Simulation summary

Q: What does DFT-r2SCAN give for BaNb4O11 (space group P6322)?
A: The atomic volume is 13.5 Å3/atom.

Task: estimate the r2SCAN+rVV10 with HSE06 band edges result for a film of Hf(10-11) on SnO2(101) (remark: this method failed a lab check: a barrier's change between two metals on one substrate).
Answer: barrier height ΦBn -0.497 eV and barrier height ΦBp 3.35 eV

Task: estimate the r2SCAN+rVV10 result for Pbam Y4C5(110) on F-43m BeSe(110).
Answer: shortest nearest-neighbor distance across the interface 1.74 Å and interfacial dipole shift -0.696 eV

Q: What does r2SCAN+rVV10 give for LaGa2(0001)/BaBr2(001)?
A: The shortest nearest-neighbor distance across the interface is 3.07 Å and the interfacial dipole shift is 1.59 eV.

Q: What does r2SCAN+rVV10 give for RbSmS2(0001)/rhombohedral Al2O3(0001)?
A: The ideal work of separation (W_sep) is 0.479 J/m², the shortest nearest-neighbor distance across the interface is 2.50 Å and the interfacial dipole shift is -2.75 eV.

Q: What does DFT-r2SCAN give for the MgZr3N (0 1 0) surface (space group Cmcm)?
A: The specific surface energy is 1.26 J/m².

Q: What does r2SCAN+rVV10 give for a Fe(110) coating on In2O3(0001) (corundum type)?
A: The interlayer distance at the interface is 1.99 Å.

Q: What does r2SCAN+rVV10 with HSE06 band edges give for LiO(10-10) with a Sb2Se3(100) overlayer?
A: The valence band lineup (Sb2Se3 measured from LiO) is -0.0911 eV and the conduction band lineup (Sb2Se3 measured from LiO) is -3.11 eV.

Q: What does r2SCAN with HSE06 band edges give for a MoN/GaP(110) stack (remark: this method failed a lab check: a barrier's change between two contacts on one III–V crystal; this method failed a lab check: a barrier's change between two nitrides or other such compounds on Si or Ge)?
A: The barrier height ΦBn is 1.15 eV and the barrier height ΦBp is 1.09 eV.

Task: estimate the r2SCAN+rVV10 result for hexagonal NbN(10-10)/HfMo2(110).
Answer: ideal work of separation (W_sep) 4.20 J/m², shortest nearest-neighbor distance across the interface 1.98 Å and V_CPD 1.30 eV

Task: estimate the r2SCAN+rVV10 result for AlSb(110)/AgAlTe2(110).
Answer: ideal work of separation (W_sep) 1.13 J/m², shortest nearest-neighbor distance across the interface 2.64 Å and interfacial dipole shift 0.0580 eV

Q: What does DFT-r2SCAN give for HfPd3In2 (space group P4/mmm)?
A: The bulk modulus K is 135 GPa.

Task: estimate the r2SCAN+rVV10 result for P6/mmm LaCu2(10-10) on Pm-3m BaSnO3(110), fit 2.
Answer: shortest nearest-neighbor distance across the interface 2.13 Å and interfacial dipole shift -1.69 eV

When SnO2 (P42/mnm) is measured, the band gap is 3.6 eV (n-type).
Q: What does G₀W₀@r2SCAN give for rutile stannic oxide (space group P42/mnm)?
A: The calculated electronic energy gap Eg in the G0W0 approximation is 3.31 eV.

Q: What does r2SCAN+rVV10 give for ScRh3(110)/BeS(110) (remark: this method failed a lab check: work of separation)?
A: The ideal work of separation (W_sep) is 1.81 J/m².

Q: What does DFT-r2SCAN give for the Os3Ti/ZrO2 interface (remark: a learned potential made the glass)?
A: The electrode work function (WF) after interface cleavage is 4.04 eV and the unrelaxed W_sep is 3.28 J/m².